First-principles data

L12 PdFe3 (space group Pm-3m)
functional: PBEsol
remark: without LO-TO splitting
highest phonon wavenumber at q = 0 (without LO–TO splitting): 291 1/cm

monoclinic Fe2CoNiB4 (space group Pm), (100) biaxial strain, ε = -1.5%
functional: AM05
net magnetization: 0.1 μB/atom

trigonal W2AlN3 (space group P3m1)
functional: PBE
calculated density: 10.51 g cm⁻³
nearest-neighbor distance averaged over all atoms: 1.927 Å
lattice parameter a: 2.979 Å
unit-cell parameter c: 17.96 Å
average nearest-neighbor distance at the 4-coordinate Al site: 1.853 Å

CuAu-ordered Ga0.5Al0.5N (space group P-4m2), [001] axis strained uniaxially by -1%
functional: HSE06
calculated minimum direct band gap: 4.173 eV

tetragonal LiMn2InTe4 (space group I-42m)
functional: HSE06
calculated minimum direct band gap: 2.539 eV
maximum local spin moment: 4.429 Bohr magnetons

AgCu3O2 (space group R-3m), at 8 GPa
functional: PBEsol
lattice parameter a: 5.405 Å
calculated density: 7.162 g cm⁻³
nearest-neighbor distance averaged over all atoms: 1.861 Å
shortest Ag–neighbor distance in the first coordination shell: 2.110 Å
d_max from Ag to its first coordination shell: 2.110 Å
volume strain εV: -7.260 %

PtPd2Ni3Si3 (space group Pm), -2% biaxial strain in the (001) plane
functional: optB88-vdW
N(E) within ~0.2 eV of EF: 0.227 states/eV per atom
elastic strain energy: 5.746 meV/atom
average of the two in-plane principal stresses (tension taken as positive): -3.747 GPa

orthorhombic InGaNSb (space group Pmc2_1), [001] axis strained uniaxially by +1%
functional: r2SCAN
cell volume per atom: 21 Å^3/atom

monoclinic HfZrTi2O8 (space group Pm)
functional: r2SCAN
calculated minimum direct band gap: 2.488 eV

rhombohedral NaLiTa2O6 (space group R3)
functional: PBE
remark: doubtful
unit-cell parameter c: 13.89 Å

trigonal GaInBN3 (space group P3m1)
functional: r2SCAN
ΔHf: -0.1 eV per atom

hexagonal PbZnTe2 (space group P-6m2), P = 0.5 GPa
functional: PBE+D3(BJ)
lattice parameter a: 4.304 Å
unit-cell parameter c: 17.59 Å
calculated density: 6.213 g cm⁻³
nearest-neighbor distance averaged over all atoms: 2.784 Å
shortest Zn–neighbor distance in the first coordination shell: 2.562 Å
d_max from Zn to its first coordination shell: 2.562 Å

orthorhombic ordered TaW0.5Mo1.5 (space group Amm2), shear strain of +6.75% between the [001] and [100] directions
functional: EAM (force field)
elastic strain energy: 25.76 meV/atom
shear stress σs: 7.552 GPa

tetragonal Fe2PtNi9 (space group P4/mmm)
functional: PBE
N(E) within ~0.4 eV of EF: 1.073 states/eV per atom
spin polarization near the Fermi level: -54.20 %
maximum local spin moment: 2.874 Bohr magnetons

tetragonal TaNbO5 (space group I4mm)
functional: PBE
remark: doubtful
hole effective mass mh* harmonically averaged over directions: 1.518 mₑ

HfSnO4 (space group P-4m2)
functional: RPBE
ΔHf: -2.3 eV per atom